| Crystal | Method | Remark | Result |
|---|---|---|---|
| rhombohedral Al2O3 (0001)/SnO2 (100) junction | r²SCAN+rVV10 | - | work of separation (WoS) 0.776 J/m^2; minimum atom–atom distance between film and substrate 1.87 Å; interfacial dipole shift -0.319 eV |
| Ir (100)/monoclinic Ga2O3 (100) junction | r²SCAN+rVV10 | this method failed a lab check: work of separation | work of separation (WoS) 1.12 J/m^2 |